First-principles data

transition-state theory on ωB97M-V//r2SCAN+rVV10 gives the reaction O-H* + AlMe3 → O-AlMe2* + CH4 (AlMe3 = trimethylaluminium) on methylated amorphous SiO2 (a model of SiOCH), with 2.8 Si-CH3 and 1.4 OH per nm² (1.45 nm² cell, gas at 10 Pa) (remark: r2SCAN+rVV10 missed its lab check on sticking probabilities; one patch of a glass that a learned potential made; the slab may have a lower form) a log10 of the net rate per site in s⁻¹, ignoring competing reactions (150 °C) of 4.3, a log10 of the net rate per site in s⁻¹, ignoring competing reactions (250 °C) of 3.6, a log10 of the net rate per site in s⁻¹, ignoring competing reactions (350 °C) of 2.9 and a log10 of the net rate per site in s⁻¹, ignoring competing reactions (450 °C) of 2.4.